Calculated properties

| compound | symmetry | case | theory | remark | surface energy [J/m²] |
|---|---|---|---|---|---|
| BaMg2FeH8 | P-3m1 | (10-10) surface, 7.8 Å film | HISS | doubtful: it includes the strain energy of another functional's geometry | 0.5 |
| Zn2Cu4Y3 | C2/m | (010) face, d_slab = 8.5 Å | r2SCAN+rVV10 | doubtful: it includes the strain energy of another functional's geometry | 1.5 |
| W2Mo3 | I4/mmm | (110) surface, 4.4 Å film | PET-OMat-S (machine-learned potential) | - | 2.8 |
| Co2YBGe | I4mm | (100) face, d_slab = 7.4 Å | vdW-DF3-opt1 | doubtful: it includes the strain energy of another functional's geometry | 2.2 |
| ZnIn2GeN4 | I-42m | (100) surface, 11.9 Å film | PBEsol | - | 2.4 |
| CsMnInCl6 | P312 | (11-20) surface, 6.5 Å film | optB88-vdW | doubtful: it includes the strain energy of another functional's geometry | 0.3 |
| Cu2RhHf3 | P4/mmm | (110) face, d_slab = 9.2 Å | r2SCAN+SOC | doubtful: it includes the strain energy of another functional's geometry | 1.8 |
| CuRh4 | R-3m | (10-11) face, d_slab = 6.9 Å | HSE12s | doubtful: it includes the strain energy of another functional's geometry | 2.3 |
| V3Mo | Cmcm | (010) surface, 12.6 Å film | PET-OMAD-S (machine-learned potential) | - | 2.7 |
| MnAsSe | P21/c | (001) face, d_slab = 8.0 Å | PET-OMat-S (machine-learned potential) | - | 0.6 |
| CuAg2SbSe4 | I-42m | (100) face, d_slab = 8.6 Å | MACE-MPA-0 (machine-learned potential) | - | 0.4 |
| In3Se4 | C2/m | (010) surface, 9.9 Å film | PBEsol | - | 0.4 |
| Mo2W2Nb3 | R-3m | (10-11) face, d_slab = 7.7 Å | HSE06 | doubtful: it includes the strain energy of another functional's geometry | 3.5 |
| CoVGe | Pnma | (010) face, d_slab = 5.5 Å | PBEsol | - | 2.6 |
| GaIr2YSi | P4/nmm | (100) face, d_slab = 6.1 Å | HSE12s | doubtful: it includes the strain energy of another functional's geometry | 1.8 |
| Hf2Cu2Ga | P4/mbm | (101) surface, 13.2 Å film | AM05 | doubtful: it includes the strain energy of another functional's geometry | 2.4 |
| CoAsS (cobalt arsenic sulfide) | Pmn21 | (010) face, d_slab = 4.5 Å | r2SCAN | - | 1.9 |
| YCaO4 | Cm | (010) face, d_slab = 7.5 Å | LDA | doubtful: it includes the strain energy of another functional's geometry | 1.2 |
| Al3Ni2Pd | P4/mmm | (101) face, d_slab = 8.3 Å | HSE06 | doubtful: it includes the strain energy of another functional's geometry | 2.1 |
| AlInN2 | Pna21 | (010) face, d_slab = 13.3 Å | HSE06 | - | 1.9 |
| VRh3 | Pm-3m | (311) surface, 5.7 Å film | r2SCAN | - | 2.8 |
| Al5Si | P-62m | (10-10) face, d_slab = 16.9 Å | PBEsol | - | 1.1 |
| AuBa3 | R-3m | (11-20) face, d_slab = 11.5 Å | r2SCAN | - | 0.4 |
| ZrF4 | P21/c | (001) surface, 7.7 Å film | MACE-MPA-0 (machine-learned potential) | - | 0.4 |